Within SevenNet-0+D3(BJ) (machine-learned potential), Sn_P in Ba1 K2 Mg1 O8 P2 (P3̄m1) (sublattice concentration 1/6) is found to have a substitution energy E_sub of 6.7 eV.
Cs substituting for Rb in RbPO3 (P21/c) (1 in 8) was studied in vdW-DF-cx (remark: doubtful: it includes the strain energy of another functional's geometry), where its substitution energy E_sub equals 0.0 eV.
Within r²SCAN+SOC, Hg_Au (10-fold site) in Au6 Pd1 (P4/mmm) (sublattice concentration 1/24) (remark: doubtful: it includes the strain energy of another functional's geometry) is found to have a substitution energy E_sub of -0.2 eV.
Within PET-OMat-S (machine-learned potential), Fe_Co in Ca1 Co1 Ge2 Ni1 (I4̄m2) (sublattice concentration 1/5) is found to have a substitution energy E_sub of 0.3 eV.
Within DFT-r2SCAN, Si_Ga (next to 6 Ga, 3 Rh, 4 Ru and 1 Sc) in Ga4 Rh1 Ru2 Sc1 (R3̄m) (sublattice concentration 1/16) is found to have a substitution energy E_sub of -0.1 eV.
Within DFT-r2SCAN, Ti_Hf in C3 Hf2 Nb1 (P3̄m1) (sublattice concentration 1/8) is found to have a substitution energy E_sub of 0.5 eV.
N_S (site 2 of 4) in ordered HfSSe₀.₅Te₀.₅ (P1) (sublattice concentration 1/8) was studied in PET-OMat-S (machine-learned potential) (remark: doubtful: it includes the strain energy of another functional's geometry), where its substitution energy E_sub equals 1.0 eV.
Within DFT-PBEsol, Sc substituting for Bi in Bi4Si3O12 (I-43d) (1 in 8) is found to have a substitution energy E_sub of -5.0 eV.
Within r²SCAN+D3(BJ)-ATM+SOC, As_Si in Hf1 Pd1 Si1 (Pnma) (sublattice concentration 1/8) is found to have a substitution energy E_sub of 0.1 eV.
Ga_Sn in La1 Rh1 Sn1 (P31m) (sublattice concentration 1/9) was studied in SevenNet-l3i5 (machine-learned potential), where its substitution energy E_sub equals 0.2 eV.
Within DFT-HSE06, Ag_Cu in Cu1 La3 S7 Sn1 (P6₃) (sublattice concentration 1/4) (remark: doubtful: it includes the strain energy of another functional's geometry) is found to have a substitution energy E_sub of 0.5 eV.
Bi_Pb in Br3 Cs1 Pb1 (R3̄c) (sublattice concentration 1/6) was studied in DFT-r2SCAN, where its substitution energy E_sub equals 2.2 eV.
Within DFT-PBEsol, N_C (next to 4 Si) in C5 Si2 Ta2 Ti1 (P3m1) (sublattice concentration 1/15) is found to have a substitution energy E_sub of -1.3 eV.
Rh substituting for Co (next to 4 Co and 8 Fe) in Fe4Co3Pd (I4/mmm) (1 in 12) was studied in DFT-PBEsol, where its substitution energy E_sub equals 0.2 eV.
Si_Ga (next to 1 Au and 4 Te) in Au1 Ga1 Te2 (P1) (sublattice concentration 1/8) was studied in r²SCAN+D3(BJ), where its substitution energy E_sub equals 1.3 eV.
Cr_Cu in delafossite LaCuO₂ (R3̄m) (sublattice concentration 1/8) was studied in DFT-HSE06, where its substitution energy E_sub equals -0.2 eV.